Calculated properties

According to ωB97X, dilanthanum triselenide (space group C2/m) has a computed smallest direct gap of 6.986 eV. Experimentally, La2Se3 (I-43d) has a band gap of 2.3 eV.
At the r2SCAN level, CsRbH4N2 (space group Pm) (biaxially strained by -1.5% in the (001) plane) shows a longest distance from H to its first shell of neighbours of 1.025 Å and a strain normal to the (001) plane of 0.955 %.
According to PBEsol+SOC, CeLiGe (space group P63/mmc) has a density of states within about 0.2 eV of the Fermi level of 2.428 states/eV per atom, a largest spin moment on one atom of 0.557 μB and a largest orbital moment on one atom, in size of 0.451 μB.
At the HSE06 level, Ca4GeS5 (space group I4) shows a computed band gap of 2.91 eV.
At the HSE06 level, Zr2AuCu (space group Cmmm) (remark: without LO-TO splitting) shows a highest zone-center phonon frequency of 225 cm⁻¹.
According to PET-OMat-S (machine-learned potential), Ba3AsBr3 (space group Pm-3m) has a volume of 42.3 Å³ per atom.
According to SCAN, Sr2BiTaO6 (space group Fm-3m) has a hole mass (harmonic mean over directions) of 0.334 m_e.
According to HSE06, Al2BiSbO8 (space group Immm) has a mean distance from Sb to its 6 nearest neighbours of 1.980 Å.
At the TASK level, LiLu2AuO2Te2 (space group P-4m2) shows a mean electron effective mass of 0.67 electron masses.
At the HSE06 level, Al4PBiSb2 (space group P-4m2) shows a lowest optical phonon at the zone centre (negative if imaginary) of 48.29 cm⁻¹.
According to PBEsol, TiRh2Ga (space group I4/mmm) has a density of states within about 0.2 eV of the Fermi level of 0.301 states/eV per atom, a mean Fermi velocity of 5.835 10⁵ m/s, a shear modulus (Hill average) of 96.82 GPa, a Young's modulus (Hill average) of 253.4 GPa, an elastic constant C11 of 313.6 GPa and an elastic constant C12 of 172.6 GPa.
At the PBEsol level, CsSrBiBr6 (space group P312) (+1.6% biaxial strain in (11-20), no Poisson relaxation) shows an energy relative to the unstrained cell of 1.355 meV/atom and a mean in-plane stress, positive in tension of 0.299 GPa.